DFT results

Q: What does GGA-PBEsol give for the (101) face of V2Mn3Al (P4/mmm) (t_film = 8.2 Å) (remark: doubtful)?
A: The near-Fermi-level density of states (DOS, window half-width ≈ 0.2 eV) is 0.788 states/eV per atom, the spin polarization near the Fermi level is -35.25 % and the largest local magnetic moment (spin contribution) is 3.212 Bohr magnetons.

Q: What does HSE give for CaPd2SiP (I4mm)?
A: The near-Fermi-level density of states (DOS, window half-width ≈ 0.4 eV) is 0.334 states/eV per atom.

Q: What does r²SCAN give for In3GaAlAs3Sb2 (Cm)?
A: The enthalpy of mixing ΔH_mix from the R3m end members Ga4AlAs3Sb2 and In4AlAs3Sb2 is 10.10 meV/atom.

Q: What does r²SCAN+D4 give for BaSrCuSi2O7 (P21)?
A: The calculated energy band gap is 1.21 eV.

Q: What does GGA-PBEsol give for Rb4ZnCdPbSn (Cm)?
A: The mass per unit volume is 4.439 g/cm^3, the avg. NN distance rNN is 3.241 Å, the a-axis length is 8.468 Å, the unit-cell edge length b is 11.31 Å, the lattice constant c is 6.607 Å and the ∠(a, c) of the conventional cell is 90.94 °.

Task: estimate the MACE-MPA-0 (machine-learned potential) result for As incorporated on the Si sublattice (As(Si)) in pyrite-type SiN2 (site fraction 1/8).
Answer: substitutional energy 3.95 eV

Q: What does r²SCAN give for the (100) face of CuNiO2 (C2/m) (t_film = 9.7 Å) (remark: doubtful)?
A: The magnetic moment per atom is 0.25 Bohr magnetons per atom.

Task: estimate the HSE result for a neutral Pb-on-Th antisite (Pb(Th)) in Rb2ThPbS4 (P2/m) (simulation box of 32 atoms).
Answer: largest local magnetic moment (spin contribution) 0.262 Bohr magnetons

Q: What does EV93 give for a neutral Ca-on-Sb antisite (Ca(Sb)) (9-fold site) in CaCu6Sb4 (P3) (simulation box of 33 atoms)?
A: The near-Fermi-level density of states (DOS, window half-width ≈ 0.4 eV) is 0.365 states/eV per atom.

Task: estimate the GGA-PBEsol result for the (010) surface of Ag2ClBr (Fmm2) (11.8 Å film).
Answer: EA 4.41 eV

Q: What does LDA give for Ti incorporated on the Ba sublattice (Ti(Ba)) in cubic BaMoO3 (site fraction 1/8) (remark: doubtful: the cell's symmetry or starting geometry may have kept it from a lower structure)?
A: The near-Fermi-level density of states (DOS, window half-width ≈ 0.4 eV) is 0.444 states/eV per atom, the spin polarization near the Fermi level is 16.25 %, the net μ_spin per cell is 1.999 Bohr magnetons and the largest local magnetic moment (spin contribution) is 1.830 Bohr magnetons.

Q: What does GGA-PBEsol give for a neutral Ni-on-Cr antisite in Ag2NiCr2Se6 (C2/m) (33-atom cell)?
A: The near-Fermi-level density of states (DOS, window half-width ≈ 0.4 eV) is 0.457 states/eV per atom, the spin polarization near the Fermi level is 4.21 %, the net μ_spin per cell is 2.71 Bohr magnetons and the largest local magnetic moment (spin contribution) is 2.700 Bohr magnetons.